{"compound": "MoNiTi2", "space_group": "No. 123", "method": "DFT (PBEsol)", "E_f [eV/atom]": -0.28}
{"compound": "Mg5S3Se3Zn", "space_group": "No. 146", "method": "r2SCAN meta-GGA", "lowest optical-branch frequency at the BZ center (negative for an imaginary mode) [cm⁻¹]": 69.71}
{"compound": "AlGaNb2O8", "space_group": "No. 8", "method": "r²SCAN+D3(BJ)", "remark": "doubtful: it includes the strain energy of another functional's geometry", "E_f [eV/atom]": -2.83}
{"compound": "silver tungsten sulfide (Ag2WS4)", "space_group": "No. 121", "system": "+3% strain applied along the [100] axis", "method": "DD-RSH-CAM", "calculated direct band gap [eV]": 2.957}